Simulation summary

HfZrGe2As2 in P4mm by r2SCAN meta-GGA => lattice parameter along the a axis 3.673 Å, lattice constant c 8.317 Å, volumetric mass density 8.360 g/cc, mean nearest-neighbour distance 2.704 Å
Gd3ScO in Pm-3m by DFT (PBEsol) (remark: not the ground state) => lattice parameter along the a axis 4.827 Å, volumetric mass density 7.866 g/cc, mean nearest-neighbour distance 2.613 Å
MgAg2Sn in P4/mmm by r2SCAN meta-GGA => lattice parameter along the a axis 4.284 Å, lattice constant c 4.222 Å, volumetric mass density 7.689 g/cc, mean nearest-neighbour distance 3.007 Å
CdO in Cmc21 by DFT (PBEsol) => lattice parameter along the a axis 3.640 Å, length of lattice vector b 6.298 Å, lattice constant c 5.686 Å, volumetric mass density 6.544 g/cc, mean nearest-neighbour distance 2.192 Å, mean bond length at the O site for 4-fold coordination 2.198 Å; vs lab value: CdO (cubic, Fm-3m): density 8150 kg/m³ (298 K)